{"formula": "ThSrK2Se4", "sg": "P2/m, no. 10", "xc": "M05-2X", "calculated largest energy gap near the Fermi level [eV]": 5.167, "calculated E_LUMO − E_HOMO [eV]": 5.167}
{"formula": "weberite FeNiNa2F7", "case": "Ga_Ni, 1/4 substitution", "xc": "HSE06", "remark": "not the ground state", "calculated largest energy gap near the Fermi level [eV]": 3.027, "calculated E_LUMO − E_HOMO [eV]": 0.000, "cell spin magnetic moment [Bohr magnetons]": 25, "largest local magnetic moment (spin contribution) [Bohr magnetons]": 4.130}
{"formula": "Al3Ga5P2As6", "sg": "Pm, no. 6", "case": "Cd_Ga (site 5 of 5), 1/10 substitution", "xc": "HSE06", "calculated largest energy gap near the Fermi level [eV]": 1.625, "calculated E_LUMO − E_HOMO [eV]": 0.000}
{"formula": "β-SiC", "case": "O_C, 1/27 substitution", "experiment": "undoped SiC (3C, F-43m): band gap = 2.4 eV (indirect, low temperature)", "xc": "r²SCAN", "calculated largest energy gap near the Fermi level [eV]": 1.644, "calculated E_LUMO − E_HOMO [eV]": 0.311}